Calculated properties

Task: estimate the r2SCAN meta-GGA result for an extra Br atom in amorphous WN (mean over cells) (remark: not checked against measurements; a site's energy may be too low, if the glass itself settled; a most stable site has a host atom moved to another place, and a lower one may have been missed; the glass itself settled at a site, which makes this unsure; a learned potential made the glass).
Answer: zero-point correction to the solution energy at the most stable site (from Br2 gas) 0.02 eV

Q: What does r2SCAN meta-GGA give for a single F atom inserted into amorphous Ta₄N (avg. across cells) (remark: not checked against measurements; a most stable site has a host atom moved to another place, and a lower one may have been missed; a learned potential made the glass)?
A: The zero-point correction to the solution energy at the most stable site (from F2 gas) is 0.02 eV and the zero-point correction to the activation energy of diffusion is 0.00 eV.

Task: estimate the r2SCAN meta-GGA result for an extra Cl atom in amorphous Ta4N (mean over cells) (remark: not checked against measurements; a most stable site has a host atom moved to another place, and a lower one may have been missed; a learned potential made the glass).
Answer: zero-point correction to the solution energy at the most stable site (from Cl2 gas) 0.03 eV and zero-point correction to the activation energy of diffusion 0.00 eV